Simulation summary

With HSE06 with r²SCAN's spin-orbit shift, we obtain for TiNBr/GaS bilayer a calculated lower sheet's gap of 3.30 eV and a calculated upper sheet's gap of 1.60 eV. Calculations on ZrS2/ZrSeS bilayer with HSE06 with r²SCAN's spin-orbit shift yield a calculated lower sheet's gap of 1.38 eV and a calculated upper sheet's gap of 1.98 eV. With HSE06 with r²SCAN's spin-orbit shift, we obtain for WSSe/PtSSe bilayer a calculated lower sheet's gap of 2.11 eV and a calculated upper sheet's gap of 1.90 eV. Calculations on WTe2 on HfSe2 with HSE06 with r²SCAN's spin-orbit shift (remark: unreliable, as it has next to no gap) yield a calculated lower sheet's gap of 1.13 eV and a calculated upper sheet's gap of 1.14 eV. Calculations on MoSeS/WS2 bilayer with HSE06 with r²SCAN's spin-orbit shift yield a calculated lower sheet's gap of 2.04 eV and a calculated upper sheet's gap of 1.94 eV. Calculations on PtO2 on SnS2 with HSE06 with r²SCAN's spin-orbit shift yield a calculated lower sheet's gap of 2.46 eV and a calculated upper sheet's gap of 3.43 eV. Calculations on WTeSe/ZrS2 bilayer with HSE06 with r²SCAN's spin-orbit shift yield a calculated lower sheet's gap of 1.98 eV and a calculated upper sheet's gap of 1.49 eV. Calculations on HfNCl/BiOBr bilayer with HSE06 with r²SCAN's spin-orbit shift yield a calculated lower sheet's gap of 3.08 eV and a calculated upper sheet's gap of 3.37 eV. With HSE06 with r²SCAN's spin-orbit shift, we obtain for PtTeS/ZrS2 bilayer a calculated lower sheet's gap of 1.98 eV and a calculated upper sheet's gap of 1.23 eV. With HSE06 with r²SCAN's spin-orbit shift, we obtain for MoTeS/PtSSe bilayer a calculated lower sheet's gap of 2.11 eV and a calculated upper sheet's gap of 1.49 eV. Calculations on WSSe on Mo0.5W0.5S2 with HSE06 with r²SCAN's spin-orbit shift yield a calculated lower sheet's gap of 2.05 eV and a calculated upper sheet's gap of 1.90 eV. Calculations on In2Se3-tet/HfNBr bilayer with HSE06 with r²SCAN's spin-orbit shift yield a calculated lower sheet's gap of 2.97 eV and a calculated upper sheet's gap of 1.50 eV.